| crystal | space group | system | method | result |
|---|---|---|---|---|
| Ni3Pd3AgBi | Amm2, orthorhombic | - | PBEsol+DMFT | largest lasting moment of a d shell in the paramagnet 0.583 μB; largest instantaneous moment of a d shell 1.028 μB; mass enhancement of the quasiparticles 3.006 |
| Hf6FeTe2 | P31m | - | PBEsol+DMFT | largest lasting moment of a d shell in the paramagnet 0.238 μB; largest instantaneous moment of a d shell 1.742 μB |
| RuPt(11-20) surface | R-3m, rhombohedral | 4.1 Å film | PBEsol+DMFT | largest lasting moment of a d shell in the paramagnet 0.555 μB; largest instantaneous moment of a d shell 1.732 μB; mass enhancement of the quasiparticles 1.314 |
| TiNb2B2(101) surface | P4/mbm, tetragonal | 11.5 Å film | PBEsol+DMFT | largest lasting moment of a d shell in the paramagnet 0.240 μB; largest instantaneous moment of a d shell 1.767 μB; mass enhancement of the quasiparticles 1.135 |